## the reaction IrH(PF3)4(g) + 23/2 H2O(g) → Ir(s) + 23/4 O2(g) + 4 PH3(g) + 12 HF(g)
ωB97M-V with measured sublimation enthalpies results
remark: this method missed its lab check
reaction enthalpy at 298 K: 36.89 eV

## isolated F adatom on Cu(100)
RPBE results
remark: the same calculation in r2SCAN+rVV10 missed its lab check on barriers
hopping diffusion barrier in the easiest direction: 0.092 eV